First-principles data

formula; space group; theory; result
InZnZr2; P4/mmm, no. 123; r2SCAN; "electric field gradient Vzz at Zr 1.98 ×10²¹ V/m²; zirconium electric field gradient (EFG) asymmetry parameter 0.00; magnitude of the Zr quadrupole coupling constant 8.42 MHz; highest ν_NQR(Zr) 2.53 MHz; electric field gradient Vzz at Zn -4.07 ×10²¹ V/m²; zinc electric field gradient (EFG) asymmetry parameter 0.00"
C10H18Cl4N4O2W; C2/c, no. 15; r2SCAN+rVV10; "electric field gradient Vzz at W -42.0 ×10²¹ V/m²; tungsten electric field gradient (EFG) asymmetry parameter 0.03; electric field gradient Vzz at O -18.7 ×10²¹ V/m²; oxygen electric field gradient (EFG) asymmetry parameter 0.90; magnitude of the O quadrupole coupling constant 11.6 MHz; highest ν_NQR(O) 3.11 MHz"
ScFeRh2; P4/mmm; r2SCAN; "electric field gradient Vzz at Sc 0.27 ×10²¹ V/m²; scandium electric field gradient (EFG) asymmetry parameter 0.00; magnitude of the Sc quadrupole coupling constant 1.44 MHz; highest ν_NQR(Sc) 0.308 MHz; electric field gradient Vzz at Fe -1.61 ×10²¹ V/m²; iron electric field gradient (EFG) asymmetry parameter 0.00"
Ba3Gd2IrO9; P-3m1, no. 164; r2SCAN; "electric field gradient Vzz at Gd -0.42 ×10²¹ V/m²; gadolinium electric field gradient (EFG) asymmetry parameter 0.00; magnitude of the Gd quadrupole coupling constant 12.8 MHz; highest ν_NQR(Gd) 6.42 MHz"
Ga16Rh7Zr6; Fm-3m, no. 225; r2SCAN; "electric field gradient Vzz at Zr 7.70 ×10²¹ V/m²; zirconium electric field gradient (EFG) asymmetry parameter 0.00; magnitude of the Zr quadrupole coupling constant 32.8 MHz; highest ν_NQR(Zr) 9.83 MHz"
NaScTe4; P4/nbm, no. 125; r2SCAN+rVV10; "electric field gradient Vzz at Na 0.057 ×10²¹ V/m²; sodium electric field gradient (EFG) asymmetry parameter 0.00; magnitude of the Na quadrupole coupling constant 0.144 MHz; highest ν_NQR(Na) 0.072 MHz; electric field gradient Vzz at Sc 1.33 ×10²¹ V/m²; scandium electric field gradient (EFG) asymmetry parameter 0.00"
AsLi3MnO6; C2, no. 5; r2SCAN+U; "electric field gradient Vzz at Mn 1.52 ×10²¹ V/m²; manganese electric field gradient (EFG) asymmetry parameter 0.55; magnitude of the Mn quadrupole coupling constant 12.1 MHz; highest ν_NQR(Mn) 3.46 MHz; electric field gradient Vzz at As 2.37 ×10²¹ V/m²; arsenic electric field gradient (EFG) asymmetry parameter 0.16"
ZrTi2N4; Cmcm; r2SCAN; "electric field gradient Vzz at Zr 14.9 ×10²¹ V/m²; zirconium electric field gradient (EFG) asymmetry parameter 0.68; magnitude of the Zr quadrupole coupling constant 63.3 MHz; highest ν_NQR(Zr) 17.7 MHz; electric field gradient Vzz at Ti -1.02 ×10²¹ V/m²; titanium electric field gradient (EFG) asymmetry parameter 0.55"